First-principles data

formula & symmetry & system & theory & remark & result \\
\hline
amorphous In-Ga-Zn oxide (In:Ga:Zn = 2:3:1) & - & O atom (bonded to 3 Ga; to 3 Ga and 1 Zn without the defect; 3.69 Å from the defect) at interstitial H (charge -1; as H on metal; nearest metals Ga at 1.9 Å, In at 1.9 Å, Ga at 3.0 Å, Ga at 3.2 Å and Ga at 3.3 Å) & r²SCAN & such values missed their lab check; a learned potential made the glass; usually not the lowest form at this charge & ¹⁷O C_Q 4.51 MHz; electric-field-gradient (EFG) asymmetry η 0.49 \\
(101) surface of α-cristobalite SiO$_2$ with 4.9 Q³ silanols/nm² & - & band of the rock of CH2 bonded to two C (the lower in wavenumber of 2 such; one mode per cell) at the reacting site after the step O-H* + Ir(MeCp)(chd) → O-Ir(chd)* + MeCpH (chd = 1,3-cyclohexadiene), A$_{cell}$ = 1.6 nm² & PBEsol & such values missed their lab check in r2SCAN+rVV10; the product may have lower forms & ω$_{harm}$ 762 1/cm \\
interstitial H in amorphous Ga-Zn oxide (Ga:Zn = 5:1) & - & 174-atom sample no. 2 & HSE06 + transition-state theory with r2SCAN prefactors & a learned potential made the glass; the activation energy is too high, to judge by measurements & base-10 logarithm of the defect diffusivity in cm²/s at 100 °C in the +1 charge state -12.6; base-10 logarithm of the defect diffusivity in cm²/s at 200 °C in the +1 charge state -10.5; base-10 logarithm of the defect diffusivity in cm²/s at 300 °C in the +1 charge state -9.1; base-10 logarithm of the defect diffusivity in cm²/s at 400 °C in the +1 charge state -8.3 \\
orthorhombic Hf0.5Zr0.5O2(100) on amorphous SiO2 & - & O atom (bonded to 1 Si at 1.62 Å, 1 Hf at 2.14 Å and 1 Zr at 2.22 Å; 2.6 Å from the defect's centre; at the interface) at an O vacancy with added N (charge -1; 0.3 Å into the orthorhombic Hf0.5Zr0.5O2 from the interface) in a stack & PBEsol ΔSCF on HSE06 geometries & atoms' shifts narrowly missed their lab check; one small model of the interface; the alloy is an ordered stand-in & ΔE$_B$(O 1s) relative to the same atom in the defect-free system -0.29 eV; initial-state component of the O 1s CLS vs. the same atom in the defect-free cell -0.31 eV; final-state contribution to the O 1s core-level shift relative to the same atom without the defect 0.02 eV \\
heavily doped CdTe (F-43m) with 6.25% substitution of Te by I ([I] = 9.0×10²⁰ cm⁻³) & - & non-SOC calculation, ordered array of charge-neutral dopants, undoped r2SCAN+rVV10 cell parameters & LAK on r2SCAN geometries & the same calculation in HSE06 missed its lab check & calculated ΔE$_g$ (undoped host, same electron density, jellium background) -0.008 eV \\
reaction SiH$_4$* + Cl* → SiH$_3$* + HCl* on Rh(211) precovered with 5.6 Cl per nm² & - & lateral cell area: 1.07 nm² & harmonic transition-state theory on r2SCAN+rVV10//rev-vdW-DF2 & the same calculation in rev-vdW-DF2 missed its lab check on clean surfaces' barriers; an adsorbed state may be short-lived; only an estimate, as no saddle converged; the slab's lower magnetic state isn't used & log10 of the reverse rate constant in s⁻¹ at 300 °C, per site at unit coverages -8.5 \\
zinc-blende AlAs & F-43m & C migration by the interstitial mechanism, path: the lowest for long-range travel, charge -2 & HSE06 & a rival form or path lies close; not checked against measurements & ΔP$_{min}$, lowest principal value of the transition-state elastic dipole tensor less the orientational average of the ground-state one (P > 0 for expansion) 1.7 eV; intermediate principal component of the activation elastic dipole, saddle point minus orientation-averaged ground state (positive if it expands the crystal) 2.9 eV; ΔP$_{max}$, largest principal elastic dipole of the transition state after subtracting the orientation-averaged ground-state dipole (positive for dilatation of the crystal) 5.0 eV \\
SrZrO$_3$ (perovskite, 8 f.u. cell, 1 Ta in place of Zr, 1 N in place of O) & - & most stable configuration found, fully relaxed, P1 symmetry, pseudocubic a ≤ b ≤ c, clamped single-domain values at 0 K & LDA & the same calculation in r2SCAN+rVV10 missed its lab check; the cell is polar, so this may be a frozen ferroelectric's response & average static dielectric constant 36.2; static dielectric constant along a 38.1; static permittivity in the b direction 35.8; static permittivity ε$_c$ 34.8 \\
HfB$_2$ (hafnium diboride) & P6/mmm, No. 191 & La diffusing by the vacancy mechanism, substitutional on the Hf site, paired with V_Hf & PBEsol on r2SCAN geometries & not checked against measurements; activation energies built on it missed their lab check & barrier to migration parallel to the (001) plane 6.39 eV; upper-bound activation energy for migration in three dimensions 9.66 eV; maximum saddle-point energy of the dopant-moving jumps, with the lowest dopant–vacancy pair as zero 3.56 eV \\
a-InGaZnO$_4$ (low density, 5.53 g/cc) & - & O atom (bonded to 1 In, 1 Ga and 1 Zn; 1.65 Å from the defect) at two interstitial H from a split H2 (charge 0; as one H on metal and a hydroxyl; the metals nearest to either H are Zn at 1.7 Å, Zn at 1.7 Å, Zn at 2.3 Å, Ga at 2.4 Å and Ga at 2.6 Å) & r²SCAN & not checked against measurements; a learned potential made the glass; with the core hole its sign may differ & initial-state O 1s core-level shift (CLS) from the mean O binding energy in the defect-free film 0.28 eV; O 1s binding energy shift in the initial-state approximation, relative to the same atom without the defect 0.41 eV \\
4H-carborundum & - & complex formed by the H interstitial and vanadium at the Si position, at a cubic (k) Si lattice site, total spin moment 1 μB in the +1 charge state and 2 μB in the 0 charge state & DD-r2SCAN & such values missed their lab check & vertical emission energy for radiative electron capture at charge state +1 1.65 eV; vertical optical ionization energy, electron to the conduction band, initial charge state 0 2.67 eV; vertical photoluminescence energy for hole capture at charge 0 0.83 eV; vertical photoionization energy for hole emission from charge state +1 1.85 eV \\
α-aluminium oxide & R$\bar{3}$c, No. 167 & Mo$_{\mathrm{i}}$, charge +2, spin 1, about S6 symmetry, nucleus: Al with 6 O at 1.79 to 2.13 Å, 2.3 Å from the atom with the most spin, mean of 2 alike & PBEsol on HSE06 geometries & the isotropic part lacks core polarization & ²⁷Al isotropic hyperfine coupling constant -19.1 MHz; ²⁷Al dipolar hyperfine coupling b (A$_∥$ = a$_{iso}$ + 2b) 0.56 MHz \\
clean silicon (111) surface with a 2×2 array of adatoms & - & reaction GeH3SiH3(g) → GeH3* + SiH3* (dissociative adsorption; GeH3 goes to the Si adatom and SiH3 to the Si rest atom) at an adatom and the nearest rest atom (bare Si and bare Si), lateral cell area of 1.54 nm² & RPBE//r2SCAN+rVV10 & r2SCAN+rVV10 missed its lab check on barriers & activation barrier from the adsorbed state 0.48 eV; apparent activation energy (TS relative to the separated reactants) 0.66 eV; E$_a$,rev 2.16 eV; overall barrier height, largest energy difference between any state and a later, higher one 0.66 eV \\
amorphous ternary oxide containing indium and zinc in a mole ratio of 1 to 2 & - & In atom (bonded to 4 O and 1 H; to 5 O without the defect; 1.91 Å from the defect) at an O vacancy holding one H (charge -1; as H on metal; the missing O was bonded to 2 In and 2 Zn; nearest metals Zn at 1.9 Å, In at 1.9 Å, Zn at 2.4 Å, In at 2.6 Å and Zn at 3.0 Å) & r²SCAN & such values missed their lab check, which had only other elements; a learned potential made the glass; it may ionize in a larger cell; metals trap two of the electrons, and in HSE06 such forms are almost never as stable as charge +1; the sign means little, as η is near 1 & C_Q(¹¹⁵In) 148 MHz; electric-field-gradient (EFG) asymmetry η 0.98 \\
monoclinic hafnium dioxide & - & Ta$_{\mathrm{Hf}}$–Al$_{\mathrm{Hf}}$ center, charge -1, spin 1/2, about C1 symmetry, nucleus: Ta with 7 O at 2.02 to 2.23 Å, part of the defect and with the most spin & HSE06 & transition-metal guests' couplings missed their lab check; much of the isotropic part may be the PAW potential's error; the PAW potential made test molecules' isotropic parts too large; the orbital term is left out, and may be large; the isotropic part lacks core polarization; in a test radical the isotropic part was over 25% off the all-electron value & ¹⁸¹Ta hyperfine matrix eigenvalue with the smallest absolute value -289 MHz; intermediate-magnitude principal value of the ¹⁸¹Ta hyperfine coupling tensor -496 MHz; ¹⁸¹Ta A-tensor principal component with the largest absolute value -546 MHz \\
germanium vacancy close to the interface between SiO$_2$ and Si$_{0.75}$Ge$_{0.25}$(001) strained to the Si lattice constant & - & distance into Si$_{0.75}$Ge$_{0.25}$ from interface 2: 6.1 Å, first coordination shell of 1 Ge and 3 Si & HSE06 & one site in one model; a nearby site is lower; a lower state of another sort isn't counted; not converged with the cell's size; this method missed its lab check; includes rebonding & vertical CTL from q = -1 to q = -2 with respect to the Si$_{0.75}$Ge$_{0.25}$ VBM 1.05 eV; Franck-Condon relaxation energy in charge state -2 after the vertical transition from -1 0.30 eV; vertical CTL from q = -2 to q = -1 with respect to the Si$_{0.75}$Ge$_{0.25}$ VBM 0.47 eV; Franck-Condon relaxation energy in charge state -1 after the vertical transition from -2 0.28 eV; ΔQ = (Σ m$_i$ ΔR_i²)^½ between charge states -1 and -2 8.2 amu^½ Å \\
HfN (hafnium mononitride) & Fm$\bar{3}$m, No. 225 & Nb diffusing by the vacancy mechanism, substitutional on the Hf site, paired with V_Hf & optB86b-vdW on r2SCAN geometries & the same calculation in r2SCAN missed its lab check & activation energy of diffusion at a fixed vacancy concentration 4.56 eV \\
polar orthorhombic (Pca21) HfO$_2$ with Ba on 6.25% of the cation sites and Nb on 12.5% of the cation sites & - & stress-free, single Hf$_{26}$Nb$_4$Ba$_2$O$_{64}$ special quasirandom structure, collective polarization reversal through the nonpolar tetragonal intermediate & LDA & not checked against measurements & energy barrier to polarisation reversal, ΔE$_b$ 49.7 meV per formula unit; relative energy of the reversed state (initial state = 0, dopants not redistributed) -18.1 meV per formula unit; half of the polarisation reversal 2P_s along the c-axis 57.1 μC/cm² \\
alpha-arsenic(III) telluride & C2/m, No. 12 & Mn$_{\mathrm{i}}$ & DD-RSH-CAM & this charge state isn't settled & minimum Mn–Te interatomic distance in charge state +2 2.87 Å; minimum Mn–As interatomic distance in charge state 0 2.54 Å \\
conversion of 7 gaseous Al(CH$_3$)$_3$ and one gaseous ZrF$_4$ into solid ZrAl$_3$, 4 gaseous AlF and 21 gaseous CH$_3$ & - & - & rev-vdW-DF2 & this method missed its lab check, putting depositions too far uphill & reaction energy without zero-point or thermal corrections 42.21 eV; ΔG$_{rxn}$ (200 °C, each gas at 1 bar) 29.49 eV; ΔG$_{rxn}$ (300 °C, each gas at 1 bar) 27.23 eV; ΔG$_{rxn}$ (400 °C, each gas at 1 bar) 25.01 eV \\
ClF$_3$ on wurtzite ZnO(0001) hydroxylated with 5.6 bridging OH per square nanometre & - & coverage 0.92 per nm², reacted: split into F2Cl (on O and Zn) and F (on Zn), 1 Cl-F bond opened & r2SCAN+rVV10 & not checked against measurements; the slab has an unscreened polarization field; other products may be lower & adsorption energy with surface reaction, referenced to the gas-phase molecule (exothermic negative) -3.99 eV \\
AlN (aluminium nitride) & - & V$_{\mathrm{Al}}$–Zn$_{\mathrm{Al}}$ center, net magnetization 3 μB (q = +1), 2 μB (q = 0) & HSE06 & the same atoms are lower as another defect; the spin is unsure; may be a broken-symmetry spin state & ΔQ in the one-dimensional configuration coordinate diagram (+1/0) 1.71 amu^½ Å; largest shift in atomic position between the relaxed +1 and 0 charge states 0.18 Å \\
WN (tungsten mononitride) & Pm$\bar{3}$m, No. 221 & Cl$_{\mathrm{i}}$ diffusion, kick-out configuration with Cl in place of N at the energy minimum, taken at the highest saddle for 3D migration, with 3 N and 2 W around Cl & r²SCAN & rough, from a coarse k-mesh & trace of the relaxation volume tensor 9.5 Å3 \\
an O vacancy near the interface of Si2N2O on Si(001) & - & 0.3 Å into the amorphous Si2N2O from interface 1, at a site bonded to 2 Si & r²SCAN & one site in one model; includes a wider rearrangement of the stack; the carrier is trapped on other atoms nearby; not converged with the cell's size; the same calculation in HSE06 missed its lab check & effective correlation energy U (negative for negative-U behavior), charge state +1 -0.23 eV \\